When BaGa$_{2}$As$_{2}$ (P2$_{1}$/c) is calculated with r²SCAN with independent particles and HSE06's gap, the polarization anisotropy of the absorption onset is 0.12 eV, the independent-particle electronic dielectric constant is 11.49, the maximum theoretical power conversion efficiency (PCE) of a solar absorber layer 500 nm thick is 21.8 % and the linear absorption coefficient at a wavelength of 589 nm is 6.64 per μm.
We ran r²SCAN with independent particles and r²SCAN+rVV10's gap on DyAlCO (P6$_{3}$mc) (gap: own, wavelength: 589, thickness: 500) and found that its polarization anisotropy of the absorption onset is 0.26 eV, its linear absorption coefficient at a wavelength of 589 nm is 0.00 per μm, its maximum theoretical power conversion efficiency (PCE) of a solar absorber layer 500 nm thick is 7.7 % and its independent-particle electronic dielectric constant is 7.03.
When CaHf(BO$_{3}$)$_{2}$ (R$\bar{3}$) (gap: HSE06, wavelength: 589, thickness: 500) is calculated with r²SCAN with independent particles and HSE06's gap, the polarization anisotropy of the absorption onset is 0.15 eV, the linear absorption coefficient at a wavelength of 589 nm is 0.00 per μm, the maximum theoretical power conversion efficiency (PCE) of a solar absorber layer 500 nm thick is 0.0 %, the independent-particle electronic dielectric constant is 3.07 and the V$_{d}$ is 60.7.
Experimentally, CdS (F-43m) has an electronic permittivity of 5.27 (zincblende). When cubic cadmium monosulfide (F$\bar{4}$3m) is calculated with r²SCAN with independent particles and G0W0's gap, the polarization anisotropy of the absorption onset is 0.00 eV, the independent-particle electronic dielectric constant is 5.10 and the linear absorption coefficient at a wavelength of 589 nm is 0.00 per μm.
When AuPS$_{4}$ (P$\bar{1}$) is calculated with r²SCAN with independent particles and HSE06's gap, the polarization anisotropy of the absorption onset is 0.13 eV, the independent-particle electronic dielectric constant is 6.16, the maximum theoretical power conversion efficiency (PCE) of a solar absorber layer 500 nm thick is 12.4 % and the linear absorption coefficient at a wavelength of 589 nm is 0.00 per μm.
We ran r²SCAN with independent particles and HSE06's gap on Hg$_{2}$CdTe$_{3}$ (Imm2) and found that its polarization anisotropy of the absorption onset is 0.01 eV, its independent-particle electronic dielectric constant is 10.41, its maximum theoretical power conversion efficiency (PCE) of a solar absorber layer 500 nm thick is 17.2 % and its linear absorption coefficient at a wavelength of 589 nm is 11.89 per μm.
We ran r²SCAN with independent particles and G0W0's gap on KSi3As3 (Pbam) and found that its polarization anisotropy of the absorption onset is 0.21 eV, its independent-particle electronic dielectric constant is 7.61, its maximum theoretical power conversion efficiency (PCE) of a solar absorber layer 500 nm thick is 12.0 % and its linear absorption coefficient at a wavelength of 589 nm is 0.00 per μm.
When Fe$_{2}$O(PO$_{4}$) (C2/c) (gap: HSE06, wavelength: 589, thickness: 200) is calculated with r²SCAN+U with independent particles and HSE06's gap, the polarization anisotropy of the absorption onset is 1.72 eV, the linear absorption coefficient at a wavelength of 589 nm is 1.92 per μm, the maximum theoretical power conversion efficiency (PCE) of a solar absorber layer 200 nm thick is 18.9 % and the independent-particle electronic dielectric constant is 6.19.
When Ag$_{2}$CuAsS$_{4}$ (I$\bar{4}$) is calculated with r²SCAN with independent particles and HSE06's gap, the polarization anisotropy of the absorption onset is 0.03 eV and the independent-particle electronic dielectric constant is 7.74.
We ran r²SCAN with independent particles and HSE06's gap on CaFe2O4-type strontium yttrate (gap: HSE06, wavelength: 589, thickness: 500) and found that its polarization anisotropy of the absorption onset is 0.18 eV, its linear absorption coefficient at a wavelength of 589 nm is 0.00 per μm, its maximum theoretical power conversion efficiency (PCE) of a solar absorber layer 500 nm thick is 0.0 %, its independent-particle electronic dielectric constant is 3.63 and its V$_{d}$ is 45.2.
We ran r²SCAN+rVV10 with independent particles and HSE06's gap on ZnIn$_{2}$SnP$_{4}$ (I$\bar{4}$2m) and found that its polarization anisotropy of the absorption onset is 0.04 eV, its independent-particle electronic dielectric constant is 9.52 and its linear absorption coefficient at a wavelength of 589 nm is 4.79 per μm.
We ran r²SCAN with independent particles and HSE06's gap on CuHgInTe3 (C2221) and found that its polarization anisotropy of the absorption onset is 0.06 eV, its independent-particle electronic dielectric constant is 10.55, its maximum theoretical power conversion efficiency (PCE) of a solar absorber layer 500 nm thick is 25.0 % and its linear absorption coefficient at a wavelength of 589 nm is 12.43 per μm.
When TiNb$_{3}$O$_{6}$ (R$\bar{3}$) (gap: HSE06, wavelength: 589, thickness: 500) is calculated with r²SCAN with independent particles and HSE06's gap, the polarization anisotropy of the absorption onset is 0.01 eV, the linear absorption coefficient at a wavelength of 589 nm is 19.52 per μm, the maximum theoretical power conversion efficiency (PCE) of a solar absorber layer 500 nm thick is 27.0 % and the independent-particle electronic dielectric constant is 9.26.
When ordered CdTe$_{0.2}$S$_{0.8}$ (I$\bar{4}$m2) is calculated with r²SCAN with independent particles and HSE06's gap, the polarization anisotropy of the absorption onset is 0.41 eV, the independent-particle electronic dielectric constant is 5.78, the maximum theoretical power conversion efficiency (PCE) of a solar absorber layer 500 nm thick is 26.7 % and the linear absorption coefficient at a wavelength of 589 nm is 3.35 per μm.
We ran r²SCAN with independent particles and HSE06's gap on In$_{2}$GeTe (I$\bar{4}$2d) (gap: HSE06, wavelength: 589, thickness: 500) and found that its polarization anisotropy of the absorption onset is 0.11 eV, its linear absorption coefficient at a wavelength of 589 nm is 38.16 per μm, its maximum theoretical power conversion efficiency (PCE) of a solar absorber layer 500 nm thick is 8.7 % and its independent-particle electronic dielectric constant is 13.47.
When Ba$_{2}$Sn$_{3}$O$_{8}$ (P2$_{1}$/m) (gap: HSE06, wavelength: 589, thickness: 500) is calculated with r²SCAN with independent particles and HSE06's gap, the polarization anisotropy of the absorption onset is 0.39 eV, the linear absorption coefficient at a wavelength of 589 nm is 0.00 per μm, the maximum theoretical power conversion efficiency (PCE) of a solar absorber layer 500 nm thick is 0.1 %, the independent-particle electronic dielectric constant is 3.22 and the V$_{d}$ is 30.4.